* GaN, layered hexagonal, buckling suppressed by constraint, cation-site dopants Li (12.5%) and Si (25%), unstressed, disorder represented by a single Ga₃₀Si₁₂Li₆N₄₈ quasirandom cell: DFT-r2SCAN (remark: not checked against measurements) lattice constant a 3.291 Å, lattice constant c 4.484 Å
* perovskite SrHfO₃ with 1 In and 1 Ta both substituting for Hf per 8 formula units, zero-stress geometry in P1̄, lowest-energy atomic arrangement found, axes chosen so that a_pc ≤ b_pc ≤ c_pc: DFT (LDA) (remark: not checked against measurements) lattice constant a 4.023 Å, lattice constant b 4.032 Å, lattice constant c 4.043 Å, volume per formula unit 65.58 Å³, mean bond angle at the anions that join octahedra 155.6 degrees, largest deviation of a cell angle from 90° 0.5 degrees
* zinc blende AlN with Si on 8.33% of the cation sites and C on 8.33% of the anion sites, stress-free, one quasi-random Al44Si4C4N44 cell: r2SCAN+rVV10 (remark: not checked against measurements) lattice constant a 4.366 Å
* (100)-oriented TiO₂/HfO₂ superlattice in the rutile structure, 7 + 1 cation layers per period, relaxed at zero stress, P2/m, referred to the ideal rutile unit cell axes: DFT (LDA) (remark: not checked against measurements; the rutile cell can't hold a distortion that may lower it) lattice constant a 4.581 Å, lattice constant b 4.575 Å, lattice constant c 2.959 Å, volume per formula unit 31.01 Å³
* cubic zinc-blende GaN with 4.17% of the cations substituted by Zn and 4.17% by Ge, unstressed, disorder represented by a single Ga₄₄Zn₂Ge₂N₄₈ quasirandom cell: DFT (LDA) (remark: not checked against measurements) lattice constant a 4.458 Å
* zinc blende AlN with C on 2.08% of the anion sites and O on 2.08% of the anion sites, Al₄₈CN₄₆O periodic cell, no epitaxial constraint, relaxed lattice: r2SCAN+rVV10 (remark: not checked against measurements) lattice constant a 4.370 Å
* orthorhombic Pca2_1 Hf₀.₅Zr₀.₅O₂:Ca (3.12% of cation sites) with compensating vacancies on 1.56% and additional uncompensated vacancies on 1.56% of the O sites, unstressed, disorder represented by a single Zr₁₆Hf₁₅CaO₆₂ quasirandom cell: DFT-HSE06 (remark: not checked against measurements) lattice constant a 5.241 Å, lattice constant b 5.054 Å, lattice constant c 5.090 Å
* layered hexagonal (held flat) AlN with Zn on 16.7% of the cation sites and Ti on 16.7% of the cation sites, clamped to the wurtzite phase's (0001) plane at -2% biaxial strain, one quasi-random Al32Zn8Ti8N48 cell: DFT (LDA) (remark: not checked against measurements) lattice constant a 3.080 Å, lattice constant c 4.575 Å
* held-flat layered hexagonal Al₀.₇₅Sc₀.₂₅N with O on the anion sublattice (6.25% of sites) and compensating vacancies on the cation sublattice (2.08% of sites), lattice-matched in plane to wurtzite (0001), biaxially strained by -1%, one SQS supercell (Al₃₅Sc₁₂N₄₅O₃): DFT-PBEsol (remark: not checked against measurements) lattice constant a 3.196 Å, lattice constant c 4.497 Å
* ferroelectric orthorhombic HfO₂ (space group Pca21) with 1.56% of the anion sites occupied by S, Hf₃₂O₆₃S periodic cell, no epitaxial constraint, relaxed lattice: r2SCAN+rVV10 (remark: not checked against measurements) lattice constant a 5.248 Å, lattice constant b 5.037 Å, lattice constant c 5.051 Å
* layered hexagonal (held flat) AlN with Li on 4.17% of the cation sites and Hf on 8.33% of the cation sites, stress-free, one quasi-random Al42Hf4Li2N48 cell: r2SCAN+rVV10 (remark: not checked against measurements) lattice constant a 3.338 Å, lattice constant c 4.188 Å
* zincblende Al₀.₆₇Sc₀.₃₃N with 2.08% of the cations replaced by Zn and 2.08% of the anions by O, unstressed, disorder represented by a single Al₃₁Sc₁₆ZnN₄₇O quasirandom cell: r2SCAN+rVV10 (remark: not checked against measurements) lattice constant a 4.534 Å
* Ruddlesden-Popper Ca5Sn4O13, stress-free, space group Cmc21, the ideal Ruddlesden-Popper cell's axes a ≤ b: DFT-PBEsol lattice constant a 3.973 Å, lattice constant b 3.973 Å, lattice constant c 35.368 Å, volume per formula unit 278.93 Å³
* cubic rocksalt (B1) ZnO with lithium and scandium substituting 4.17% and 4.17% of the cations, respectively, unstressed, disorder represented by a single Zn₄₄Li₂Sc₂O₄₈ quasirandom cell: DFT-PBEsol (remark: not checked against measurements) lattice constant a 4.268 Å
* h-BN-like GaN with 8.33% In substitution on the cation sublattice, layers constrained to be planar, lattice-matched in plane to wurtzite (0001), biaxially strained by +1%, one SQS supercell (Ga₄₄In₄N₄₈): DFT-PBEsol (remark: not checked against measurements) lattice constant a 3.244 Å, lattice constant c 5.027 Å
* GaN (wurtzite), Be content 12.5% and Ge content 12.5% of cation sites, unstressed, disorder represented by a single Ga₃₆Be₆Ge₆N₄₈ quasirandom cell: DFT-HSE06 (remark: not checked against measurements) lattice constant a 3.135 Å, lattice constant c 5.097 Å
* wurtzite Zn0.67Mg0.33O with Ga on 4.17% of the cation sites and compensating vacancies on 2.08% of the cation sites, stress-free, one quasi-random Zn29Mg16Ga2O48 cell: DFT (LDA) (remark: not checked against measurements) lattice constant a 3.207 Å, lattice constant c 5.107 Å
* zb-Al₀.₆₇Sc₀.₃₃N with 2.08% As on the anion sublattice, unstressed, disorder represented by a single Al₃₂Sc₁₆N₄₇As quasirandom cell: DFT-r2SCAN (remark: not checked against measurements) lattice constant a 4.562 Å
* cubic zinc-blende AlN with 8.33% of the cations substituted by Ca and 8.33% by Sn, unstressed, disorder represented by a single Al₄₀Ca₄Sn₄N₄₈ quasirandom cell: r2SCAN+rVV10 (remark: not checked against measurements) lattice constant a 4.479 Å
* rock salt ZnO with Na on 25% of the cation sites and Sc on 25% of the cation sites, stress-free, one quasi-random Zn24Na12Sc12O48 cell: DFT-r2SCAN (remark: not checked against measurements) lattice constant a 4.388 Å
* layered hexagonal Al₀.₇₅Sc₀.₂₅N (flatness imposed) with an As content of 2.08% on the anion sublattice, unstressed, disorder represented by a single Al₃₆Sc₁₂N₄₇As quasirandom cell: DFT-PBEsol (remark: not checked against measurements) lattice constant a 3.412 Å, lattice constant c 4.302 Å
* tetragonal Sn (tin) in I4₁/amd, white-tin-type structure: DFT-PBEsol lattice constant a 5.835 Å, lattice constant c 3.154 Å
* cubic rocksalt (B1) AlN with strontium and hafnium substituting 12.5% and 12.5% of the cations, respectively, unstressed, disorder represented by a single Al₃₆Sr₆Hf₆N₄₈ quasirandom cell: r2SCAN+rVV10 (remark: not checked against measurements) lattice constant a 4.354 Å
* cubic rocksalt (B1) ZnO with sodium and gallium substituting 4.17% and 4.17% of the cations, respectively, unstressed, disorder represented by a single Zn₄₄Na₂Ga₂O₄₈ quasirandom cell: DFT (LDA) (remark: not checked against measurements) lattice constant a 4.219 Å
* zinc blende AlN with Zn on 12.5% of the cation sites and Sn on 12.5% of the cation sites, stress-free, one quasi-random Al36Zn6Sn6N48 cell: r2SCAN+rVV10 (remark: not checked against measurements) lattice constant a 4.459 Å
* Ba-doped Sr₄Ti₃O₁₀ (Ruddlesden-Popper phase, 1 Sr replaced per 2 formula units), stress-free, space group Amm2, the ideal Ruddlesden-Popper cell's axes a ≤ b: r2SCAN+rVV10 (remark: not checked against measurements) lattice constant a 3.908 Å, lattice constant b 3.908 Å, lattice constant c 28.160 Å, volume per formula unit 215.08 Å³, mean bond angle at the anions that join octahedra 178.8 degrees
* rock-salt CaO supercell with 1 of its 16 Ca atoms replaced by Ba, pseudocubic axes with a ≤ b ≤ c, stress-free Im-3m structure: DFT-PBEsol (remark: not checked against measurements) lattice constant a 4.820 Å, lattice constant b 4.820 Å, lattice constant c 4.820 Å, volume per formula unit 27.99 Å³
* rutile TiO₂ with 3 substitutional B_Ti and 1 interstitial B in 16 formula units, most stable configuration found, cell and ions fully relaxed, P1 symmetry, ideal rutile axes (a ≤ b): DFT-PBEsol (remark: not checked against measurements; the rutile cell can't hold a distortion that may lower it) lattice constant a 4.617 Å, lattice constant b 4.677 Å, lattice constant c 2.862 Å, volume per formula unit 30.90 Å³, largest deviation of a cell angle from 90° 0.3 degrees
* cubic zinc-blende GaN with 16.7% of the cations substituted by Sr and 16.7% by Hf, unstressed, disorder represented by a single Ga₃₂Sr₈Hf₈N₄₈ quasirandom cell: DFT-r2SCAN (remark: not checked against measurements) lattice constant a 4.743 Å
* perovskite SrHfO3 with 1 Zn for Hf and 2 Nb for Hf in 8 formula units, lowest arrangement found, stress-free, space group P-1, pseudocubic axes a ≤ b ≤ c: DFT-PBEsol (remark: not checked against measurements) lattice constant a 4.030 Å, lattice constant b 4.044 Å, lattice constant c 4.052 Å, volume per formula unit 66.04 Å³, mean bond angle at the anions that join octahedra 158.0 degrees, largest deviation of a cell angle from 90° 0.3 degrees
* polar orthorhombic ZrO₂ with Sn substituting for 6.25% of the cations, (111) film, ε_xx = ε_yy = -2%, single SQS cell (Zr₃₀Sn₂O₆₄): DFT-PBEsol (remark: not checked against measurements) lattice constant a 5.216 Å, lattice constant b 5.011 Å, lattice constant c 5.038 Å